Computed values

compound; space group; theory; result
Cs₂OsO₄; Cmcm, no. 63; DFT-HSE06; "highest Os on-site moment magnitude within atom-centered spheres 0.70 μB; highest O on-site moment magnitude within atom-centered spheres 0.18 μB"
Bi₂FePd₃O₈; P1̄, no. 2; DFT-HSE06; "highest Fe on-site moment magnitude within atom-centered spheres 4.00 μB; highest O on-site moment magnitude within atom-centered spheres 0.10 μB"
Na₂TlMoF₆; P2₁/c, no. 14; DFT-HSE06; highest Mo on-site moment magnitude within atom-centered spheres 1.72 μB
Sr₃NiInO₆; C2/c, no. 15; DFT-HSE06; highest Ni on-site moment magnitude within atom-centered spheres 0.89 μB
SrCrF₄; I4/mcm, no. 140; DFT-HSE06; highest Cr on-site moment magnitude within atom-centered spheres 3.09 μB
ZnMnP₂O₇; P2₁/c, no. 14; DFT-HSE06; highest Mn on-site moment magnitude within atom-centered spheres 4.25 μB
Cs₃Ca(AsO₄)₂; C2/m, no. 12; DFT-HSE06; highest O on-site moment magnitude within atom-centered spheres 0.38 μB
Na₃Ce₂MgS₆; C2/m, no. 12; DFT-HSE06; highest Ce on-site moment magnitude within atom-centered spheres 0.63 μB
Tutton salt Rb₂Cr(SO₄)₂·6H₂O; -; DFT-HSE06; highest Cr on-site moment magnitude within atom-centered spheres 3.18 μB
Cr₂O₅; P2₁2₁2₁, no. 19; DFT-HSE06; "highest Cr on-site moment magnitude within atom-centered spheres 1.91 μB; highest O on-site moment magnitude within atom-centered spheres 0.42 μB"
Sr₄LaTi₅O₁₅; C2/m, no. 12; DFT-HSE06; highest Ti on-site moment magnitude within atom-centered spheres 0.13 μB
RbVSbI₆; P312, no. 149; DFT-HSE06; highest V on-site moment magnitude within atom-centered spheres 2.69 μB